Computed values

r2SCAN meta-GGA run on monoclinic Ga2S3 (Cc, #9), at 300 kelvin finished: median mean free path of heat carriers = 100 nm, thermal-conductivity-weighted median phonon group velocity = 2.4 km s⁻¹, median lifetime of heat-carrying phonons = 35 ps
r2SCAN meta-GGA run on tetragonal WSi2 (I4/mmm, #139) finished: thermal expansion coefficient along the a axis at 300 K = 6.0 ppm/°C, axial thermal expansivity (1/b)(db/dT) at 300 K = 6.0 ppm/°C, coefficient of thermal expansion (CTE) in the c direction at 300 K = 7.1 ppm/°C; vs experimental value: linear thermal expansion coefficient 7.5 10⁻⁶/K (tetragonal, single crystal, in the basal plane, 293 to 1073 K), linear thermal expansion coefficient 9.7 10⁻⁶/K (tetragonal, single crystal, along c, 293 to 1073 K)
r2SCAN meta-GGA run on NiCu3 (Pm-3m, #221) finished: temperature coefficient of resistance (TCR) at 300 K = 0.37 % per K, 77 K resistivity = 0.40 μΩ cm, resistivity of a 8 nm nanowire along the most favorable of the three axes at 300 K = 12 μΩ cm, current-weighted MFP at 300 K = 28 nm, Drude lifetime τD at T = 300 K = 42 fs, Wiedemann–Franz estimate of κe at T = 300 K = 240 W/(m K)
r2SCAN meta-GGA run on Ca3Mg2Cu2P4 (P-3m1, #164) finished: highest polar longitudinal optical phonon frequency = 389 cm-1